Simulation summary

[PBEsol] otherwise H-covered Si(110), band of the Ge-H stretch of GeH bonded to two Ge and two Si (one mode per cell) at the reacting site after the step GeH3* → GeH* + H2(g) (at two bonded surface atoms (Ge-GeH3 and Ge-H)), 1.3 nm² cell (remark: not checked against measurements; the product may have lower forms; rough, from few k-points): infrared intensity (per cell, summed over both in-plane directions) = 180 km/mol
[PBEsol] a-SiO₂ (4.1 OH/nm²), band of the rock of CH2 bonded to C and Si (the higher in wavenumber of 2 such; one mode per cell) at the reacting site after the step O-H* + Si(nPr)(OMe)3 → O-Si(nPr)(OMe)2* + MeOH, 1.5 nm² surface cell (remark: not checked against measurements; one small patch, and a learned potential made the glass; the product may have lower forms): infrared intensity (per cell, field normal to the surface) = 0.2 km/mol